{"formula": "R3m InGaZnO4 with 11.1% of the Zn atoms replaced by Ca (1.4×10²¹ cm⁻³)", "case": "Ga and Zn ordered into separate layers, periodic impurities in the neutral charge state, lattice vectors from r2SCAN before doping, SOC off", "xc": "r2SCAN", "remark": "the same calculation in HSE06 missed its lab check", "calculated dopant-induced band-gap change ΔE_g between host-derived band edges [eV]": 0.156}
{"formula": "3C-SiC crystal (F-43m) with 1.5×10²¹ arsenic atoms per cubic centimeter incorporated on 3.12% of its silicon sites", "case": "periodic dopants in charge state q = 0, undoped lattice parameters from r2SCAN, w/o SOC", "xc": "HSE06 on r2SCAN geometries", "remark": "this method missed its lab check", "calculated dopant-induced band-gap change ΔE_g between host-derived band edges [eV]": -0.041}
{"formula": "R3m InGaZnO4 with 11.1% of the Ga atoms replaced by Hf (1.4×10²¹ cm⁻³)", "case": "Ga and Zn ordered into separate layers, periodic impurities in the neutral charge state, lattice vectors from r2SCAN before doping, SOC off", "xc": "LAK on r2SCAN geometries", "remark": "the same calculation in HSE06 missed its lab check", "calculated dopant-induced band-gap change ΔE_g between host-derived band edges [eV]": 0.107}
{"formula": "P-doped 2H-MoS2 (P63/mmc, 6.25% of S sites substituted, 2.3×10²¹ cm⁻³)", "case": "layered bulk, periodic dopants (q = 0), undoped r2SCAN+rVV10 cell, w/o SOC", "xc": "r2SCAN on r2SCAN+rVV10 geometries", "remark": "the same calculation in HSE06 missed its lab check", "calculated dopant-induced band-gap change ΔE_g between host-derived band edges [eV]": -0.250}
{"formula": "Al-doped 4H-SiC (P6₃mc, 1.56% of C sites substituted, 7.6×10²⁰ cm⁻³)", "case": "ordered neutral h-site dopants, 4 Si neighbors, undoped-host lattice (r2SCAN), site sym. 3m, w/o SOC", "xc": "HSE06 on r2SCAN geometries", "remark": "not checked against measurements; another form is close in energy, and other methods may prefer it", "calculated dopant-induced band-gap change ΔE_g between host-derived band edges [eV]": 0.114}
{"formula": "Ge (Fd-3m) with In on 3.12% of the Ge sites (1.4×10²¹ cm⁻³)", "case": "periodic array of neutral dopants, at the undoped r2SCAN lattice, no spin-orbit coupling, conduction band edge taken at L", "xc": "LAK on r2SCAN geometries", "remark": "the same calculation in HSE06 missed its lab check", "calculated dopant-induced band-gap change ΔE_g between host-derived band edges [eV]": -0.123}
{"formula": "Ga-doped ZnO (P63mc, 2.78% of Zn sites substituted, 1.2×10²¹ cm⁻³)", "case": "periodic dopants in charge state q = 0, undoped lattice parameters from r2SCAN, w/o SOC", "xc": "TASK on r2SCAN geometries", "remark": "the same calculation in HSE06 missed its lab check", "calculated dopant-induced band-gap change ΔE_g between host-derived band edges [eV]": -0.108}
{"formula": "GaAs:Si (F-43m, N_Si = 8.1×10²⁰ cm⁻³, 3.7% of Ga sites)", "case": "periodic dopants in charge state q = 0, undoped lattice parameters from r2SCAN, w/o SOC", "xc": "r2SCAN", "remark": "the same calculation in HSE06 missed its lab check", "calculated dopant-induced band-gap change ΔE_g between host-derived band edges [eV]": -0.084}